Crystal & Space group & Case & Theory & Specific surface energy [J m⁻²] \\
\hline
ZrCrB & P4/nmm & (001) surface, 6.7 Å film & SCAN+rVV10 & 1.96 \\